Simulation summary

compound; case; theory; remark; ¹⁷O Fermi contact term [MHz]; uniaxial hyperfine constant b of the oxygen-17 nucleus (A∥ = a + 2b) [MHz]; ¹⁷O CQ [MHz]; local spin population from Voronoi analysis [electrons]
m-hafnium dioxide; tungsten-calcium pair (WHf–CaHf), charge +1, spin 1/2, about C1 symmetry, nucleus: O with 2 Hf at 2.09 to 2.22 Å and 1 Ca at 2.27 Å, with the most spin; PBEsol on HSE06 geometries; this charge is never the stable one; -19.7; -80.1; -9.14; 0.553